First-principles data

## hexagonal CrMoK2As2 (P-6, no. 174)
r2SCAN meta-GGA results
calculated electronic band gap: 0.00 eV

## cubic IrV6Si (Pm-3, no. 200)
r2SCAN meta-GGA results
formation energy: -0.52 eV per atom

## orthorhombic Cu2SrBaS3 (P2_12_12_1, no. 19)
HSE06 hybrid DFT results
formation energy: -1.45 eV per atom

## monoclinic Ag4Se (P2_1, no. 4)
r²SCAN+rVV10 results
formation energy: -0.06 eV per atom